Simulation summary

## α-PdCl₂(110) surface, reaction Pd* + 2 Cl* + 2 PEt3(g) → Pd vacancy + PdCl2(PEt3)2(g) at a top Pd atom (originally bonded to 4 Cl), cell area 1.55 nm²
RPBE//r2SCAN+rVV10 results
remark: not checked against measurements
overall reaction energy, normalised to the number of atoms removed: -1.42 eV

## thermal ALD of Rh on Rh(211) from RhCp(CO)2, then O2, doses: 10 Pa for 2 s then 100 Pa for 10 s, with 5 s purges
a mean-field microkinetic model on RPBE//rev-vdW-DF2 (worse than guessing on published processes) results
remark: this model missed its lab check; every site acts as a step edge in the model; the precursor already loosens a ligand as it lands; the model has no sink for the precursor's carbon, so any that stays limits growth; crowding rests on a rough rule; saturation is unsure, as dense layers rebuild the surface
bottom of the ALD process temperature window, scan of 50–400 °C: 200 °C

## Al₃Sc in Pm3̄m, cubic, L1_2 structure, uniaxial tension along [221], all other stress components relaxed
r²SCAN results
volume change at 15% tensile strain: 9.1 %
volume change at 17.5% tensile strain: 10.2 %
volume change at 20% tensile strain: 11.1 %
volume change at 22.5% tensile strain: 6.0 %

## amorphous InGaZnO_x (In/Ga/Zn molar ratio 1/4/1), Ga atom (bonded to 5 O; 3.22 Å from the defect) at interstitial H (charge -1; as a hydroxyl; nearest metals Ga at 2.5 Å, Ga at 2.5 Å, Ga at 2.7 Å, Ga at 2.9 Å and Zn at 2.9 Å)
r²SCAN results
remark: not checked against measurements; a learned potential made the glass; metals trap two of the electrons, and in HSE06 such forms are almost never as stable as charge +1; includes a lasting rearrangement of the glass; without the cell's charged background, about 0.2 eV higher per unit of positive charge; with the core hole its sign may differ
initial-state Ga 1s core-level shift (CLS) from the mean Ga binding energy in the defect-free film: -0.46 eV
Ga 1s binding energy shift without final-state effects, relative to the same atom in the absence of the defect: -0.42 eV

## solid In2(C4H11OSi)2(CH2SiMe3)4 (C4H11OSi has SMILES C[Si](C)(C)C[O-], CH2SiMe3 has SMILES C[Si](C)(C)[CH2-]), hypothetical molecular crystal, P1̄, primitive cell containing 2 f.u., structure prototype: the Ga analog
rev-vdW-DF2 results
remark: this method missed its lab check on differences between like compounds; melting and decomposition are ignored; this method overstates metal-organics' vapor pressures, on average over tenfold; a very soft mode may overstate the entropy and pressure; this functional's sublimation energies depend on the pseudopotentials
decimal logarithm of the saturated vapour pressure in Pa at 25 °C: -8.1
decimal logarithm of the saturated vapour pressure in Pa at 125 °C: -0.7
decimal logarithm of the saturated vapour pressure in Pa at 175 °C: 1.7
decimal logarithm of the saturated vapour pressure in Pa at 225 °C: 3.6
T_subl at p_sat = 1 Torr: 459 K

## low-density non-crystalline InGaZnO₄ (mass density 5.24 g/cm³), H atom (neighbours Ga at 1.67 Å (which has 3 O), Ga at 1.90 Å (2 O); nearest O at 2.66 and 2.75 Å) at an O vacancy holding one H (charge 0; as H on metal; the missing O was bonded to 2 Ga and 1 Zn; nearest metals Ga at 2.1 Å, Ga at 2.5 Å, Zn at 2.7 Å, Ga at 3.4 Å and In at 3.4 Å)
r²SCAN results
remark: not checked against measurements; a learned potential made the glass; this form is never the stable one in HSE06
¹H isotropic hyperfine parameter a: 50.5 MHz
¹H hyperfine coupling tensor principal component (smallest in magnitude): 43.0 MHz
principal value of A(¹H) with the second-largest magnitude: 44.2 MHz
¹H hyperfine coupling tensor principal component (largest in magnitude): 64.4 MHz

## [Fe(C₇H₅O₂)(H₂O)₅]²⁺ complex in water, octahedral, sextet, ligand bound by 1 carboxyl O; ligand, in any protonation state: benzoate
B3LYP-D4/C-PCM with no outer waters results
harmonic wavenumber of the highest-frequency mode: 3799 cm-1

## amorphous InGaZnO_x (In/Ga/Zn molar ratio 1/3/2), Ga atom (neighbours O at 1.87, 1.91, 1.94 and 1.96 Å; H at 1.82 Å; nearest metal Zn at 3.11 Å; 1.82 Å from the defect) at interstitial H (charge -1; as H on metal; nearest metals Ga at 1.8 Å, In at 2.1 Å, Ga at 2.5 Å, Zn at 2.6 Å and Ga at 2.6 Å)
HSE06 ΔSCF on r2SCAN geometries results
remark: not checked against measurements; a learned potential made the glass; usually not the lowest form at this charge; without the cell's charged background, about 0.2 eV higher per unit of positive charge
Ga 2p XPS binding energy shift vs. the mean over Ga atoms in the defect-free film: -0.62 eV